Computed values

At the rev-vdW-DF2 level, a 4-layer stack of MoSe2 in AbA BcB CaC AcA stacking (sites lettered from the bottom, anions in capitals) (remark: not checked against measurements) shows an out-of-plane distance between the interfacial atomic planes of layers 1 and 2 from the bottom of 3.153 Å, an out-of-plane distance between the interfacial atomic planes of layers 2 and 3 from the bottom of 3.154 Å and an out-of-plane distance between the interfacial atomic planes of layers 3 and 4 from the bottom of 3.161 Å.

At the optB86b-vdW level, a 5-layer stack of WSe2 in AbA CaC AcA BaB AbA stacking (sites lettered from the bottom, anions in capitals) (remark: not checked against measurements) shows an out-of-plane distance between the interfacial atomic planes of layers 1 and 2 from the bottom of 3.199 Å, an out-of-plane distance between the interfacial atomic planes of layers 2 and 3 from the bottom of 3.188 Å, an out-of-plane distance between the interfacial atomic planes of layers 3 and 4 from the bottom of 3.199 Å and an out-of-plane distance between the interfacial atomic planes of layers 4 and 5 from the bottom of 3.188 Å.

According to DFT (LDA), a 5-layer stack of BN in Ab Ca Ab Ca Ab stacking (site order: bottom to top, uppercase = anion) (remark: not checked against measurements) has an out-of-plane distance between the interfacial atomic planes of layers 1 and 2 from the bottom of 3.224 Å, an out-of-plane distance between the interfacial atomic planes of layers 2 and 3 from the bottom of 3.228 Å, an out-of-plane distance between the interfacial atomic planes of layers 3 and 4 from the bottom of 3.228 Å and an out-of-plane distance between the interfacial atomic planes of layers 4 and 5 from the bottom of 3.224 Å.

At the DFT (LDA) level, multilayer WS2 with 4 layers in AbA–BcB–CbC–BaB registry (site order: bottom to top, uppercase = anion) (remark: not checked against measurements) shows an out-of-plane distance between the interfacial atomic planes of layers 1 and 2 from the bottom of 2.937 Å, an out-of-plane distance between the interfacial atomic planes of layers 2 and 3 from the bottom of 2.946 Å and an out-of-plane distance between the interfacial atomic planes of layers 3 and 4 from the bottom of 2.939 Å.

According to r²SCAN+rVV10, 4L MoS2 (AbA/BcB/CaC/AbA) (site order: bottom to top, uppercase = anion) has an out-of-plane distance between the interfacial atomic planes of layers 1 and 2 from the bottom of 3.102 Å, an out-of-plane distance between the interfacial atomic planes of layers 2 and 3 from the bottom of 3.094 Å and an out-of-plane distance between the interfacial atomic planes of layers 3 and 4 from the bottom of 3.102 Å.

According to DFT (LDA), a 4-layer stack of H-MoTe2 in AbA CaC AbA BcB stacking (site order: bottom to top, uppercase = anion) (remark: not checked against measurements) has an out-of-plane distance between the interfacial atomic planes of layers 1 and 2 from the bottom of 3.336 Å, an out-of-plane distance between the interfacial atomic planes of layers 2 and 3 from the bottom of 3.343 Å and an out-of-plane distance between the interfacial atomic planes of layers 3 and 4 from the bottom of 3.333 Å.

At the rev-vdW-DF2 level, a 3-layer stack of MoSi2N4 in AbBcBbA BcCaCcB CaAbAaC stacking (sites lettered from the bottom, anions in capitals) (remark: not checked against measurements) shows an out-of-plane distance between the interfacial atomic planes of layers 1 and 2 from the bottom of 2.995 Å and an out-of-plane distance between the interfacial atomic planes of layers 2 and 3 from the bottom of 2.995 Å.

At the rev-vdW-DF2 level, a MoSe2–WSe2–MoSe2 trilayer slab with atomic planes in the sequence AbA BcB CaC from bottom to top (site order bottom to top, uppercase = anion, coherently strained layers) (remark: not checked against measurements) shows an out-of-plane distance between the interfacial atomic planes of layers 1 and 2 from the bottom of 3.174 Å and an out-of-plane distance between the interfacial atomic planes of layers 2 and 3 from the bottom of 3.168 Å.

According to DFT (LDA), an AbA-BcB-AbA-stacked MoS2/WS2/MoS2 heterotrilayer (site order bottom to top, uppercase = anion, coherently strained layers) (remark: not checked against measurements) has an out-of-plane distance between the interfacial atomic planes of layers 1 and 2 from the bottom of 2.922 Å and an out-of-plane distance between the interfacial atomic planes of layers 2 and 3 from the bottom of 2.922 Å.